Crystal, Symmetry, Case, Functional, Bader charge of Zr (one atom 4.4 Å from the defect's centre) [e]
monoclinic ZrO2, "P2_1/c, #14", "(Ge_Zr–Ta_Zr) defect complex, charge +1", r2SCAN, 2.67